## Ti4S2Se5Te in P3m1, trigonal
DFT (LDA) results
computed band gap: 0.00 eV

## MnNi7 in Im-3m, on the lattice of MnFe7
DFT-PBEsol results
computed band gap: 0.00 eV

## CsNa2TaTeSe3 in Cm, monoclinic
DFT (r2SCAN) results
computed band gap: 2.05 eV

## AuZnInSe3 in Cm, monoclinic
hybrid DFT (HSE06) results
computed band gap: 0.18 eV

## VCrPt6 in P4/mmm, tetragonal, (001)-plane biaxial strain: -1.5%
DFT-PBEsol results
computed band gap: 0.00 eV

## BaTaIrO6 in P312
DFT (r2SCAN) results
computed band gap: 0.00 eV

## In2GaSe2S in P3m1, +3.6% shear strain between [1-100] and [0001]
HSE06+D3(BJ) results
computed band gap: 1.36 eV

## Hf2Zr2S5Te3 in Pm
MS-PBEl results
computed band gap: 0.00 eV